DFT results

Q: What does DFT-HSE06 give for tetragonal PbVO₃?
A: The maximum local moment m_max is 0.70 μ_B, the magnetisation μ0M is 0.00 T and the energy of the lowest non-ferromagnetic order relative to the ferromagnetic state is -15 meV per magnetic atom.

Q: What does DFT-r2SCAN give for Ca3Gd9Al13Si7O44N4 [C2] (remark: the magnetic order is undecided)?
A: The maximum local moment m_max is 6.86 μ_B.

Task: estimate the DFT-r2SCAN result for BaTcO3 [P63/mmc].
Answer: maximum local moment m_max 1.37 μ_B, magnetisation μ0M 0.00 T and energy of the lowest non-ferromagnetic order relative to the ferromagnetic state -254 meV per magnetic atom

Task: estimate the B3LYP result for tetragonal Zn₈Be₈Ge₁₅WN₃₂ [P4̄] (remark: the magnetic order is undecided).
Answer: maximum local moment m_max 0.75 μ_B and magnetisation μ0M 0.03 T

Q: What does r2SCAN+rVV10 give for Rb2Sr2Ca5 [P-3m1]?
A: The maximum local moment m_max is 0.07 μ_B, the magnetisation μ0M is 0.00 T, the absolute DOS spin polarization at EF is 0.00 % and the energy of the lowest non-ferromagnetic order relative to the ferromagnetic state is -8 meV per magnetic atom.

Q: What does r2SCAN+U+rVV10 give for orthorhombic CuSiO₃ (copper metasilicate) [Pmma]?
A: The maximum local moment m_max is 0.74 μ_B, the magnetisation μ0M is 0.00 T and the energy of the lowest non-ferromagnetic order relative to the ferromagnetic state is -2 meV per magnetic atom.

Task: estimate the DFT-r2SCAN result for tetragonal Fe₂TcTl [I4/mmm] (remark: the magnetic order is undecided).
Answer: maximum local moment m_max 2.79 μ_B, magnetisation μ0M 0.00 T, absolute DOS spin polarization at EF 0.00 % and energy of the lowest non-ferromagnetic order relative to the ferromagnetic state -3 meV per magnetic atom

Task: estimate the r2SCAN+U+rVV10 result for cubic Ni(NO₃)₂ (nickel nitrate) [Pa3̄] (remark: the magnetic order is undecided).
Answer: maximum local moment m_max 1.72 μ_B, magnetisation μ0M 0.23 T and energy of the lowest non-ferromagnetic order relative to the ferromagnetic state 1 meV per magnetic atom

Task: estimate the DFT-r2SCAN result for NiTi17N18 [P4/mmm].
Answer: maximum local moment m_max 1.40 μ_B, magnetisation μ0M 0.00 T and absolute DOS spin polarization at EF 0.00 %

Q: What does DFT-r2SCAN give for orthorhombic LaCo₄Zn [Cmmm]?
A: The maximum local moment m_max is 1.84 μ_B, the magnetisation μ0M is 0.00 T, the absolute DOS spin polarization at EF is 0.00 % and the energy of the lowest non-ferromagnetic order relative to the ferromagnetic state is -6 meV per magnetic atom.

Task: estimate the DFT-r2SCAN result for hexagonal Lu₂ZrN₃ [P6₃/mmc].
Answer: maximum local moment m_max 0.22 μ_B, magnetisation μ0M 0.00 T, absolute DOS spin polarization at EF 0.00 % and energy of the lowest non-ferromagnetic order relative to the ferromagnetic state -4 meV per magnetic atom

Q: What does DFT-r2SCAN give for tetragonal Ti₂ZnSb₃ [P4̄m2] (remark: the magnetic order is undecided)?
A: The maximum local moment m_max is 0.24 μ_B and the energy of the lowest non-ferromagnetic order relative to the ferromagnetic state is -2 meV per magnetic atom.

Q: What does DFT-r2SCAN give for monoclinic Sc₂Ti₂N₃ [C2/m]?
A: The maximum local moment m_max is 0.32 μ_B, the magnetisation μ0M is 0.16 T, the absolute DOS spin polarization at EF is 30 % and the energy of the lowest non-ferromagnetic order relative to the ferromagnetic state is 12.5 meV per magnetic atom.

Q: What does r2SCAN+rVV10 give for orthorhombic CsBaTa₃Ru₈In₂Sn₅ [Pmm2] (remark: the magnetic order is undecided)?
A: The maximum local moment m_max is 0.08 μ_B.

Task: estimate the DFT-r2SCAN result for tetragonal Ni₃₀OsSi₉ [I4/m] (remark: the magnetic order is undecided).
Answer: maximum local moment m_max 0.87 μ_B, magnetisation μ0M 0.09 T and absolute DOS spin polarization at EF 10 %

Q: What does DFT-r2SCAN give for tetragonal TaNiBe [P4/nmm] (remark: the magnetic order is undecided)?
A: The maximum local moment m_max is 0.13 μ_B, the magnetisation μ0M is 0.09 T, the absolute DOS spin polarization at EF is 8 % and the energy of the lowest non-ferromagnetic order relative to the ferromagnetic state is 2 meV per magnetic atom.

Q: What does DFT-r2SCAN give for triclinic GdLu₆AlMo₁₂O₄₈ [P1] (remark: the magnetic order is undecided)?
A: The maximum local moment m_max is 6.85 μ_B, the magnetisation μ0M is 0.06 T and the energy of the lowest non-ferromagnetic order relative to the ferromagnetic state is 0.0 meV per magnetic atom.

Q: What does r2SCAN+rVV10 give for monoclinic YBi₂₂MoAs₈Te₂₄ [Cm] (remark: the magnetic order is undecided)?
A: The maximum local moment m_max is 2.03 μ_B, the magnetisation μ0M is 0.02 T and the energy of the lowest non-ferromagnetic order relative to the ferromagnetic state is 1 meV per magnetic atom.

Q: What does DFT-r2SCAN give for monoclinic Ag₃In₄O₈ [P2/m] (remark: the magnetic order is undecided)?
A: The maximum local moment m_max is 0.06 μ_B, the magnetisation μ0M is 0.02 T, the absolute DOS spin polarization at EF is 17 % and the energy of the lowest non-ferromagnetic order relative to the ferromagnetic state is 0.0 meV per magnetic atom.

Task: estimate the DFT-r2SCAN result for tetragonal Mn₁₁Co₃Au₆ [P4mm].
Answer: maximum local moment m_max 3.93 μ_B, magnetisation μ0M 0.19 T, absolute DOS spin polarization at EF 40 % and energy of the lowest non-ferromagnetic order relative to the ferromagnetic state -120 meV per magnetic atom

Q: What does DFT-r2SCAN give for NiFe2O4 [I-42d] (remark: the magnetic order is undecided)?
A: The maximum local moment m_max is 3.80 μ_B, the magnetisation μ0M is 0.33 T and the energy of the lowest non-ferromagnetic order relative to the ferromagnetic state is -300 meV per magnetic atom.
As measured, NiFe2O4 (inverse spinel, Fd-3m) has an ordered moment of 4.86 μB (for Fe, tetrahedral A site, neutron diffraction). As measured, NiFe2O4 (spinel, Fd-3m) has a saturation magnetisation of 0.34 T (293 K).

Q: What does r2SCAN+U give for monoclinic ZnNi₁₂O₆(OH)₁₀F₄ [C2/m] (remark: the magnetic order is undecided)?
A: The maximum local moment m_max is 1.70 μ_B, the magnetisation μ0M is 0.25 T and the energy of the lowest non-ferromagnetic order relative to the ferromagnetic state is -52 meV per magnetic atom.

Q: What does DFT-r2SCAN give for Heusler Rh2MnGe [Fm-3m]?
A: The maximum local moment m_max is 3.87 μ_B, the magnetisation μ0M is 1.06 T, the absolute DOS spin polarization at EF is 83 % and the energy of the lowest non-ferromagnetic order relative to the ferromagnetic state is 144 meV per magnetic atom.
In experiments on it, the saturation moment per atom is 1.07 μB (L21, spontaneous magnetisation at 4.2 or 5 K).

Q: What does r2SCAN+rVV10 give for rhombohedral NbSiSe₃ [R3̄]?
A: The maximum local moment m_max is 1.04 μ_B, the magnetisation μ0M is 0.00 T and the energy of the lowest non-ferromagnetic order relative to the ferromagnetic state is -61 meV per magnetic atom.